Simulation summary

With DFT (LDA), we obtain for the LaTiAlGe<sub>2</sub>(100) surface (I-4m2) (d<sub>slab</sub> = 6.1 Å) a workfunction of 4.14 eV.
With DFT-PBEsol, we obtain for a slab cut parallel to the (110) plane of Sr<sub>3</sub>CaZn<sub>2</sub> (around 8 angstroms thick, outermost calcium swapped out for yttrium) a workfunction of 2.81 eV.